Computed values

Q: What does r2SCAN meta-GGA give for an O atom (bonded to 1 In and 3 Zn; 3.35 Å from the defect) at an O vacancy (charge +2; the missing O was bonded to 3 In and 1 Zn; nearest metals Zn at 1.9 Å, In at 1.9 Å, In at 2.6 Å, In at 2.9 Å and In at 3.0 Å) in a-In–Ga–Zn–O with cation ratio In:Ga:Zn = 3:1:2 (remark: such values missed their lab check; a learned potential made the glass)?
A: The oxygen-17 quadrupolar coupling C_Q is 2.68 MHz and the asymmetry parameter η of the electric field gradient tensor is 0.75.

Q: What does r2SCAN on r2SCAN+rVV10 geometries give for reacted HBr (split into Br (on Ti) and H (on O)) on bare (101) surface of anatase TiO2 (surface concentration Γ = 0.86 nm⁻²) (remark: other products may be lower)?
A: The ΔE_vac relative to the adsorbate-free surface is 0.31 eV.

Q: What does scalar-relativistic Hartree-Fock give for a pair of neutral B and Ge atoms in vacuum (lowest-energy state found, with respect to the isolated atoms) (remark: not checked against measurements)?
A: The interaction energy at a separation of 0.35 Å is 929.8 eV, the interaction energy at a separation of 0.4 Å is 676.1 eV, the interaction energy at a separation of 0.45 Å is 491.4 eV, the interaction energy at a separation of 0.5 Å is 357.9 eV, the interaction energy at a separation of 0.6 Å is 197.6 eV and the interaction energy at a separation of 0.7 Å is 116.6 eV.

Q: What does DFT (PBEsol) give for the band of the O-H stretch of hydrogen-bonded OH2 bonded to Ga (the 3rd highest in wavenumber of 5 such; one mode per cell) on GaN(0001) with H2O on one quarter of the topmost Ga atoms and OH on all the others (supercell cross-section 1.0 nm²) (remark: not checked against measurements; the slab has an unscreened polarization field)?
A: The I_IR per cell (E ⊥ surface) is 2.6 km/mol.

Q: What does transition-state theory on r2SCAN+rVV10 give for the reaction Hf(NMe2)4 → Hf(NMe2)3* + NMe2* (Hf(NMe2)4 = tetrakis(dimethylamido)hafnium) at a full inhibitor layer of butanal (bound by butanal → C4H7O* + ½ H2; 5.9 per nm²) on bare Mo(110) (1.54 nm² cell, gas at 10 Pa) (remark: not checked against measurements; from a constrained structure, not a true saddle; the final products' energy is unknown; with estimated vibrations)?
A: The log10(r_net / s⁻¹) per site at 150 °C, competing reactions neglected is -66.7, the log10(r_net / s⁻¹) per site at 250 °C, competing reactions neglected is -55.2 and the log10(r_net / s⁻¹) per site at 350 °C, competing reactions neglected is -47.3.

Q: What does r2SCAN meta-GGA give for an O vacancy in amorphous In-Zn oxide (In:Zn = 2:1) (168-atom sample no. 4) (remark: a learned potential made the glass; not checked against measurements; the RPA puts such levels lower in energy)?
A: The depth of the thermodynamic transition level ε(+2/0) below the CBM, using the most stable site for each charge is -0.79 eV.

Task: estimate the r2SCAN-D4//ωB97X-D3(BJ) result for the gas-phase ion-pair formation e⁻ + Rh(hfac)(CO)2 → Rh(hfac)(CO)⁻ + CO⁺ + e⁻ (hfac: hexafluoroacetylacetonato) (remark: not checked against measurements).
Answer: thermochemical threshold E_th(0 K) 13.86 eV

Q: What does scalar-relativistic CCSD(T) give for an isolated pair of neutral Ti and Te atoms (lowest electronic state found, spin-unrestricted) (remark: unlike r2SCAN's)?
A: The number of unpaired electrons (n_α − n_β) at r = 1.1 Å is 0.00 and the number of unpaired electrons (n_α − n_β) at r = 1.8 Å is 0.00.

Task: estimate the r2SCAN + T-matrix and Boltzmann transport result for substitutional bismuth in Si-I (charge state +1, free-carrier scattering neglected) (remark: this method missed its lab check on dopants that give free carriers).
Answer: defect concentration giving Δκ_L/κ_L,0 = −10% at 300 K 1.5e+18 per cm³ and defect concentration giving Δκ_L/κ_L,0 = −50% at 300 K 4.3e+19 per cm³

Q: What does r2SCAN-D4//PBE0-D3(BJ) give for gaseous NbBr3?
A: The spin-state splitting E_BS-singlet − E_triplet is 18.3 kJ mol⁻¹.

Task: estimate the r2SCAN meta-GGA result for Cl on C's site in C [Fd-3m] (charge -1, 2 unpaired electrons).
Answer: Cl off-site displacement Δr 0.41 Å

Task: estimate the PBEsol on HSE06 geometries result for a boron-for-carbon substitution adjacent to a vacancy on the carbon sublattice in 4H-SiC (4H polytype, charge 0, spin 1/2, on the quasi-cubic site of C and the quasi-cubic site of C, about C1 symmetry, nucleus: C with 4 Si at 1.86 to 1.90 Å, 1.86 Å from the atom with the most spin).
Answer: isotropic HFCC for ¹³C 18.0 MHz, dipolar ¹³C hyperfine coupling constant T (A∥ = a_iso + 2T) 2.77 MHz and net spin within the atom's Voronoi cell 0.031 electrons

Task: estimate the r2SCAN meta-GGA result for hexagonal LaMgAg [P-62m] (after r2SCAN structural relaxation).
Answer: resistivity–mean free path product for transport along a, constant-λ approximation 21.9 ×10⁻¹⁶ Ω m², ρ₀λ product along c (constant mean free path approximation) 11.0 ×10⁻¹⁶ Ω m² and constant-mean-free-path ρλ (harmonic mean over the three principal axes) 16.4 ×10⁻¹⁶ Ω m²

Task: estimate the ωB97M-V/SMD//B3LYP-D4 with 12 explicit outer waters result for the aqueous half-reaction [Mn(OH)4(H2O)2]⁻ + H⁺ + e⁻ ⇌ [Mn(OH)3(H2O)2]⁻ + H2O (remark: the method's mean absolute error on like measurements is 0.19 V).
Answer: E⁰ vs. standard hydrogen electrode 0.51 V

Task: estimate the LAK on r2SCAN geometries result for an O atom (bonded to 2 In and 2 Zn; 3.40 Å from the defect) at interstitial H (charge +1; as a hydroxyl; nearest metals Zn at 2.2 Å, Ga at 2.5 Å, In at 2.7 Å, In at 2.7 Å and In at 2.7 Å) in a-In–Ga–Zn–O with cation ratio In:Ga:Zn = 5:1:3 (remark: such values missed their lab check; a learned potential made the glass; the structure isn't a minimum in HSE06; the sign means little, as η is near 1).
Answer: oxygen-17 quadrupolar coupling C_Q 2.00 MHz

Q: What does rev-vdW-DF2 give for atomic H adsorbed on Si-terminated CoSi2(111) precovered with 2.0 Co(Cp) per nm² (cell cross-section 1.49 nm^2)?
A: The Bader charge on the adsorbate (net) is -0.41 e, the ΔWF on adsorption is -0.04 eV and the highest harmonic vibrational frequency of the adsorbate is 1567 1/cm.

Q: What does harmonic transition-state theory on RPBE//rev-vdW-DF2 give for the reaction Ni(Cp)* → Ni(cyclo[CCHCHCHCH])* + H* on Ni-terminated δ-Ni2Si(100) (axes b < a < c)?
A: The log10 of the forward rate coefficient in s⁻¹ at 200 °C is 4.2, the log10 of the forward rate coefficient in s⁻¹ at 300 °C is 5.7, the log10 of the forward rate coefficient in s⁻¹ at 400 °C is 6.8 and the log10 k_b (s⁻¹ per site, unit coverages) at 300 °C is 10.5.

Task: estimate the optB88-vdW//rev-vdW-DF2 result for CH3C(C)C(CH3)CHO* + O* → CH3C(C)C(CH3)CO* + OH* on Ru(10-15) (remark: not checked against measurements).
Answer: Δ_rE for separately adsorbed species -0.03 eV

Q: What does LAK on r2SCAN geometries give for an In atom (neighbours O at 2.06, 2.16, 2.18, 2.19, 2.24 and 2.28 Å; nearest metal Zn at 3.01 Å; 4.04 Å from the defect) at an O vacancy (charge +1; the missing O was bonded to 1 Ga and 2 Zn; nearest metals Ga at 1.5 Å, Zn at 1.8 Å, Zn at 2.1 Å, Zn at 3.4 Å and Ga at 3.6 Å) in a-InGaZnO4 (low density, 5.24 g/cc) (remark: a learned potential made the glass; this form is never the stable one in HSE06)?
A: The site-projected s spin magnetisation (PAW sphere) is 0.003 electrons, the p spin population ρ_p inside the atom's PAW sphere is 0.002 electrons and the d component of the site-projected spin magnetisation (PAW sphere) is 0.001 electrons.

Q: What does r2SCAN meta-GGA give for a Zn atom (bonded to 4 O; 3.96 Å from the defect) at interstitial H (charge +1; as a hydroxyl; nearest metals Zn at 2.3 Å, Ga at 2.4 Å, Zn at 2.9 Å, Zn at 3.0 Å and In at 3.0 Å) in a-In–Ga–Zn–O with cation ratio In:Ga:Zn = 2:1:1 (remark: not checked against measurements; a learned potential made the glass; the structure isn't a minimum in HSE06; without the cell's charged background, about 0.2 eV higher per unit of positive charge; with the core hole its sign may differ)?
A: The initial-state Zn 1s core-level binding energy shift relative to the Zn average in the defect-free film is -0.50 eV and the initial-state chemical shift of the Zn 1s XPS binding energy from the same atom's defect-free value is -0.03 eV.

Q: What does r2SCAN+rVV10//rev-vdW-DF2 give for CH2CN* → CHCN* + H* on Ni(111) (remark: not checked against measurements)?
A: The Δ_rE for separately adsorbed species is 0.16 eV.

Q: What does ωB97M-V//ωB97X-D3(BJ) give for gaseous Zn(O2CH) (name: (formato)zinc) (remark: not checked against measurements)?
A: The vertical IP is 8.47 eV, the adiabatic ionization energy is 8.25 eV, the electron affinity (vertical) is 1.47 eV, the adiabatic electron affinity including structural rearrangement of the anion is 1.96 eV and the anion VDE (rearranged anion structure) is 2.68 eV.

Task: estimate the HSE06 on r2SCAN geometries result for GaAs:O (F-43m, N_O = 6.9×10²⁰ cm⁻³, 3.12% of As sites) (without spin-orbit coupling, periodic arrangement of neutral dopant atoms, undoped bulk r2SCAN cell dimensions) (remark: not checked against measurements; its carriers are neither clearly free nor bound; the conduction band edge is ill-defined).
Answer: shift of the lowest split CBM level upon doping -1.033 eV, spectral weight carried by the lowest level arising from the conduction-band-edge splitting 38 %, energy shift on doping of the second-lowest component of the split conduction band minimum 0.241 eV and spectral weight carried by the second-lowest level arising from the conduction-band-edge splitting 48 %

Task: estimate the transition-state theory on HSE06-D3(BJ)//r2SCAN+rVV10 result for the etch step (*Ge)2(*GeH)GeH + HF(g) → (*Ge)2(*GeH)GeF + H2(g) (HF replacing H) on H-terminated Ge(100)-(2×1) (one H per dimer atom) (supercell cross-section 1.28 nm²) (remark: r2SCAN+rVV10 missed its lab check on barriers).
Answer: log10 of the forward rate per vacant site (s⁻¹) from the gas at a reactant partial pressure of 1 Torr and 25 °C -18.9, log10 of the forward rate per vacant site (s⁻¹) from the gas at a reactant partial pressure of 1 Torr and 250 °C -9.1, log10 of the forward rate per vacant site (s⁻¹) from the gas at a reactant partial pressure of 1 Torr and 600 °C -3.8, log10 of the forward rate constant (s⁻¹) at 25 °C, starting from the adsorbed reactant -12.8 and log10 of the forward rate constant (s⁻¹) at 250 °C, starting from the adsorbed reactant -1.9